HSE06 gives Rh replacing Cu in cubic tricopper nitride (substituted fraction x = 1/24) (remark: doubtful: the run may have ended in a false, metastable or unconverged electronic or spin state) a calculated electronic gap between occupied and empty levels of 0.000 eV. PBEsol predicts that the neutral S vacancy (next to 2 Cu) in Ba2Cu2HfS5 in C2/m (simulation box of 30 atoms) has a calculated largest gap near EF of 0.339 eV and a calculated electronic gap between occupied and empty levels of 0.000 eV. N12 predicts that Te replacing I in Cs2LiCrI6 in P-3m1 (substituted fraction x = 1/18) (remark: doubtful) has a calculated largest gap near EF of 0.501 eV. r2SCAN+D3(BJ) predicts that a neutral F interstitial in Sn2GeS2Se4 in P3m1 (36-atom cell) has a displacement d_max of the most displaced host atom of 1.362 angstrom.